[r2SCAN+rVV10 + harmonic transition-state theory on rescaled r2SCAN geometries and vibrations] WC (space group P-6m2), Cl migration by the interstitial mechanism, at rest Cl takes a site of C and pushes that atom out, in the fastest direction, nearly isotropic, under 1 bar of Cl2, as if the solution stayed dilute and no compound formed (remark: not checked against measurements; the small cell strains the interstitial, raising its energy; the small cell strains the saddle, raising its energy; a lower path may have been missed): log10 permeability in atoms/(m·s) at 100 °C = -162.7, log10 permeability in atoms/(m·s) at 400 °C = -82.3, log10 permeability in atoms/(m·s) at 800 °C = -44.9